Computed values

We ran optB86b-vdW on TaWTe₂S₂ (#166) and found that its magnetization M is 0.00 Bohr magnetons per atom. We ran r²SCAN on KNa₃Al₄Te₆ (#12) and found that its magnetization M is 0.00 Bohr magnetons per atom. We ran r²SCAN on CuNi₂Se₆ (#14) and found that its magnetization M is 0.01 Bohr magnetons per atom. When Na₉Ti₃AlAs₈ (#5) is calculated with GGA-PBEsol, the magnetization M is 0.00 Bohr magnetons per atom. When Pt₂GaO₆ (#136) is calculated with r²SCAN, the magnetization M is 0.09 Bohr magnetons per atom. When W9PoO30 (P1) is calculated with r2SCAN+U, the magnetization M is 0.00 Bohr magnetons per atom. When GeMo7Si16O48 (P2) is calculated with r2SCAN+U (remark: the magnetic order is undecided), the magnetization M is 0.08 Bohr magnetons per atom. When Lu₂Sc₆N₇ (#225) is calculated with r²SCAN, the magnetization M is 0.00 Bohr magnetons per atom. When NaLiCa2Mn2V4(PO4)6 (P1) is calculated with r2SCAN+U, the magnetization M is 0.00 Bohr magnetons per atom. We ran r²SCAN on AcAlP2 (Pnma) and found that its magnetization M is 0.00 Bohr magnetons per atom. When AgAl7F24 (P-1) is calculated with r2SCAN0 (remark: the magnetic order is undecided), the magnetization M is 0.06 Bohr magnetons per atom. When BaSc2Ge2 (I4/mmm) is calculated with r2SCAN+rVV10, the magnetization M is 0.00 Bohr magnetons per atom.